Simulation summary

## GaIn3N3Sb (space group Pm, monoclinic)
vdW-DF-C09 results
heat of formation: 0.04 eV/atom

## YLaCl6 (space group P-6), +1% biaxial strain in the (0001) plane
HSE03 results
calculated Eg^dir: 5.231 eV